Simulation summary

Calculations on a (100) slab of monoclinic ZnSeF [C2, no. 5] (17.0 Å thick) with HSE06 hybrid DFT yield a calculated smallest valence-to-conduction band gap at the same k-point of 2.302 eV.

Calculations on a 2D sheet of monoclinic PdN2O6 [P21/c, no. 14] (thickness of 2 layers) with HISS yield a calculated smallest valence-to-conduction band gap at the same k-point of 4.772 eV and a harmonic average of the effective mass of holes over crystal directions of 2.526 m_0.

Calculations on monoclinic ScSb3Se4Te2 [Pm, no. 6] with rVV10 yield a calculated smallest valence-to-conduction band gap at the same k-point of 0.578 eV.

With r2SCAN meta-GGA, we obtain for a (11-20) slab of trigonal MgCdSSe [P3m1, no. 156] (6.3 Å thick) a calculated smallest valence-to-conduction band gap at the same k-point of 2.871 eV.

With r2SCAN+D3(BJ)+SOC, we obtain for AcFBrI [R3m] a calculated smallest valence-to-conduction band gap at the same k-point of 3.765 eV.

Calculations on a (100) slab of orthorhombic barium germanate [P212121, no. 19] (6.8 Å thick) with HSE12 yield a calculated smallest valence-to-conduction band gap at the same k-point of 5.597 eV.

Calculations on the (110) surface of Cu2HfS3 [C2/m] (10.8 Å film) with r2SCAN meta-GGA yield a calculated smallest valence-to-conduction band gap at the same k-point of 1.115 eV.

With HSEsol, we obtain for a (010) slab of orthorhombic Na2AgCl3 [Immm, no. 71] (11.1 Å thick) a calculated smallest valence-to-conduction band gap at the same k-point of 4.192 eV.

With HSE06 hybrid DFT, we obtain for triclinic potassium trichloride [P-1, no. 2] a calculated smallest valence-to-conduction band gap at the same k-point of 4.032 eV.

With TASK, we obtain for the (010) surface of IrSiTe [P21/c] (12.5 Å film) a calculated smallest valence-to-conduction band gap at the same k-point of 0.427 eV.

With r2SCAN+rVV10, we obtain for SbAsO3 [P21/c] a calculated smallest valence-to-conduction band gap at the same k-point of 3.964 eV.

Calculations on the (100) surface of Li2AgAsS4 [I-42m] (13.9 Å film) with sX-LDA yield a calculated smallest valence-to-conduction band gap at the same k-point of 1.901 eV.